Simulation summary

S12Si3Y4 (space group R3c); r²SCAN; NN Si–S separation 2.10 angstrom; NN Y–S separation 2.76 angstrom
Mg3Pd2Y3Zn (space group P-62m); r²SCAN; NN Mg–Zn separation 2.74 angstrom; NN Mg–Pd separation 2.88 angstrom; NN Y–Pd separation 3.03 angstrom
Y3IrGa3Si2 (space group P-62m); r²SCAN; NN Ir–Ga separation 2.65 angstrom; NN Ga–Si separation 2.70 angstrom; NN Y–Ir separation 2.85 angstrom
CsLiO6P2 (space group Fdd2); r²SCAN; NN P–O separation 1.48 angstrom; NN Li–O separation 1.89 angstrom; NN Cs–O separation 2.97 angstrom
C2O6PuRb (space group C2/c); r2SCAN+U; NN C–O separation 1.27 angstrom; NN Pu–O separation 2.38 angstrom; NN Rb–O separation 2.93 angstrom
NaPdPu2S4 (space group Cmcm); r²SCAN; NN Pd–S separation 2.43 angstrom; NN Pu–S separation 2.76 angstrom; NN Na–S separation 2.97 angstrom
Mg3N6PuZr2 (space group C2/m); r²SCAN; NN Mg–N separation 2.22 angstrom; NN Zr–N separation 2.22 angstrom; NN Pu–N separation 2.30 angstrom
Y4Bi2AsS (space group P2/m); r2SCAN+rVV10; NN Y–As separation 2.89 angstrom; NN Y–S separation 2.90 angstrom; NN Y–Bi separation 3.08 angstrom
La6S3Sb2Si (space group C2/m); r2SCAN+rVV10; NN La–S separation 2.98 angstrom; NN La–Si separation 3.04 angstrom; NN La–Sb separation 3.16 angstrom
Pb4RaS5 (space group Immm); r2SCAN+rVV10; NN Pb–S separation 2.92 angstrom; NN Ra–S separation 3.05 angstrom
AgCu6Pd (space group P4/mmm); r²SCAN; minimum Cu–Cu interatomic distance 2.59 angstrom; NN Pd–Cu separation 2.59 angstrom; NN Cu–Ag separation 2.62 angstrom
AgF6Hg2 (space group P4_2/mnm); r²SCAN; NN Ag–F separation 2.05 angstrom; NN Hg–F separation 2.13 angstrom